Simulation summary

crystal & space group & method & result \\
\hline
RhPdSn$_2$ & Pmc2$_1$, no. 26 & r²SCAN & Rh–Sn nearest-neighbor distance 2.64 angstrom; Pd–Sn nearest-neighbor distance 2.65 angstrom \\
InVO$_4$ (indium orthovanadate) & I4$_1$/amd, no. 141 & r²SCAN & V–O nearest-neighbor distance 1.71 angstrom; In–O nearest-neighbor distance 2.14 angstrom \\
SrCd$_3$Cl$_8$ & R-3m, no. 166 & r2SCAN+rVV10 & Cd–Cl nearest-neighbor distance 2.63 angstrom; Sr–Cl nearest-neighbor distance 2.85 angstrom \\
C$_{24}$H$_{32}$N$_2$NiO$_{10}$ & P-1, no. 2 & r2SCAN+rVV10 & H–O nearest-neighbor distance 0.98 angstrom; H–C nearest-neighbor distance 1.08 angstrom; C–O nearest-neighbor distance 1.26 angstrom; N–C nearest-neighbor distance 1.33 angstrom; NN C–C separation 1.37 angstrom; Ni–O nearest-neighbor distance 2.01 angstrom \\